Calculations on ordered HgS0.25Te0.75 [R3m, No. 160] (in the Cd4STe3 lattice) with r2SCAN meta-GGA yield a lowest optical phonon at the zone centre (negative if imaginary) of 13.62 cm⁻¹.

Calculations on ordered MgSe0.5Te0.5 [R-3m, No. 166] (uniaxially strained by +0.5% along [1-100]) with PET-OMat-S (machine-learned potential) yield an energy relative to the unstrained cell of 0.150 meV/atom and a uniaxial stress, positive in tension of 0.418 GPa.

Calculations on HfNbZnC [P-3m1, No. 164] with MS-PBEl yield a volume of 15 Å³/atom.

With r2SCAN meta-GGA, we obtain for SrMg2PtZn [I4mm, No. 107] a density of 5.765 g/cm³, a mean distance to the nearest neighbour of 2.755 Å, a lattice constant a of 4.361 Å, a lattice constant c of 12.02 Å and a mean distance from the Zn site to its 5 nearest neighbours of 2.819 Å.

Calculations on Cu2CdPbS2Se2 [Fmm2, No. 42] with r2SCAN meta-GGA (remark: without LO-TO splitting) yield a highest zone-center phonon of 273 cm-1.

Calculations on Ac2SH4 [R-3m, No. 166] with DFT (PBEsol) yield an elastic constant C13 of 33.69 GPa, an elastic constant C33 of 119.2 GPa, an elastic constant C44 of 29.30 GPa, a Poisson's ratio (Hill average) of 0.260, a longitudinal speed of sound in a polycrystal of 4.127 km/s and a transverse speed of sound in a polycrystal of 2.352 km/s.

With r²SCAN0, we obtain for ordered In0.4Al0.6N [I-4m2, No. 119] a calculated band gap of 3.3 eV.

With DFT (PBEsol), we obtain for In4Bi [P-3m1, No. 164] (uniaxially strained by +1.6% along [1-100]) (remark: without LO-TO splitting) a highest zone-center phonon of 116 cm-1.